Calculations on dissociation of adsorbed cyclo[C(C(CH2)2)CHCHC(CH3)CHCH] into cyclo[C(C(CH2)2)CCHC(CH3)CHCH]* and H* on Ru(10-15) with rev-vdW-DF2 (remark: this method missed its lab check) yield an activation energy from the adsorbed reactant of 0.61 eV.
With r2SCAN+rVV10//rev-vdW-DF2, we obtain for the reaction AlI2* → AlI* + I* on Al/Sc-terminated Al3Sc(111) (remark: the same calculation in rev-vdW-DF2 missed its lab check) an activation energy from the adsorbed reactant of 0.04 eV.
With rev-vdW-DF2, we obtain for scission of surface-bound SiI2(CH3)2 into surface-bound SiI2CH3 and CH3 on Mo(110) (remark: this method missed its lab check; the path may rise further; it probably has a faster way to split; only an estimate, as no saddle converged; further bonds break past the saddle) an activation energy from the adsorbed reactant of 0.36 eV and a transition-state energy referenced to the vapor-phase reactant of -1.14 eV.
With optB88-vdW//rev-vdW-DF2, we obtain for the surface reaction IrH(PF3)_ads → IrH_ads + PF3_ads at the Al/Ir-terminated (110) surface of IrAl (remark: the same calculation in rev-vdW-DF2 missed its lab check; only an estimate, as no saddle converged) an activation energy from the adsorbed reactant of 1.13 eV.
With r2SCAN+rVV10//rev-vdW-DF2, we obtain for CCHCHCHC* → CCHCHCC* + H* on Al/Rh-terminated RhAl(110) (remark: the same calculation in rev-vdW-DF2 missed its lab check) an activation energy from the adsorbed reactant of 1.78 eV.
Calculations on the reaction Ir(EtCp)(cod)* → Ir(cyclo[CCH2CH2CHCHCH2CH2CH])(EtCp)* + H* on Ir(111) precovered with 5.0 O per nm² (1.61 nm² cell, cod: 1,5-cyclooctadiene) with optB88-vdW//rev-vdW-DF2 (remark: the same calculation in rev-vdW-DF2 missed its lab check on clean surfaces' barriers; the barrier may be too high, as the path starts above the reactants' lowest state) yield an activation energy from the adsorbed reactant of 1.01 eV and an ETS(covered) − ETS(clean), both relative to the gas phase of 0.22 eV.
Calculations on the reaction Rh(CH2CHCHCH2)(Cp)* → Rh(CH2CHCHCH2)* + (Cp)* on Rh(111) with r2SCAN+rVV10//rev-vdW-DF2 (remark: the same calculation in rev-vdW-DF2 missed its lab check; the saddle has no imaginary mode on a rigid slab; the slab's lower magnetic state isn't used) yield an activation energy from the adsorbed reactant of 0.00 eV and a transition-state energy referenced to the vapor-phase reactant of -3.29 eV.
With rev-vdW-DF2, we obtain for cleavage of oxygen from surface-bound WOF, with WF and O both staying adsorbed, on tetragonal WSi2(112) terminated by silicon (remark: this method missed its lab check) an activation energy from the adsorbed reactant of 1.26 eV.
With optB88-vdW//rev-vdW-DF2, we obtain for the reaction (CH3)3CNH2* → CH3C(CH2)(CH3)NH2* + H* on Mo/N-terminated β-Mo2N(001) (remark: the same calculation in rev-vdW-DF2 missed its lab check) an activation energy from the adsorbed reactant of 0.73 eV and a transition-state energy referenced to the vapor-phase reactant of -0.94 eV.
With optB88-vdW//rev-vdW-DF2, we obtain for the elementary step CH3I* + * → CH3* + I* on Cu(111) (remark: the same calculation in rev-vdW-DF2 missed its lab check) an activation energy from the adsorbed reactant of 0.62 eV and a transition-state energy referenced to the vapor-phase reactant of 0.01 eV.
Calculations on the reaction SiCH2CHCH2* → CH2CHCH2* + Si* on Si-terminated PtSi(011) (axes b < a < c) with r2SCAN+rVV10//rev-vdW-DF2 (remark: the same calculation in rev-vdW-DF2 missed its lab check) yield an activation energy from the adsorbed reactant of 0.67 eV.
With r2SCAN+rVV10//rev-vdW-DF2, we obtain for SiBr3I* → SiBr3* + I* on C49 TiSi2(021) (Si-terminated, a < c < b setting) (remark: the same calculation in rev-vdW-DF2 missed its lab check) an activation energy from the adsorbed reactant of 0.07 eV and a transition-state energy referenced to the vapor-phase reactant of -0.42 eV.